Calculations on SiF₂CH₃* decomposition to CH₃* and SiF₂* over the Si-terminated (210) facet of HfSi (lattice parameters ordered b < c < a) with rev-vdW-DF2 yield a transition-state C–Si bond length for the bond being broken of 2.94 Å, a magnitude of the TS imaginary frequency with the slab atoms held fixed of 78 1/cm, a Q_ads^TS (Bader, net) of -0.88 e and an E_ZPE(TS) − E_ZPE(IS) of -0.06 eV.